First-principles data

crystal	space group	functional	intraband plasma frequency [eV]	root-mean-square Fermi velocity [×10⁵ m/s]	ρλ [×10⁻¹⁶ Ω m²]	lowest Drude plasma frequency [eV]	largest principal plasma frequency [eV]	resistivity × MFP along the best axis [×10⁻¹⁶ Ω m²]
NdIr$_2$B$_2$	Fddd	r2SCAN meta-GGA	3.89	4.56	16.2	3.25	4.79	11.3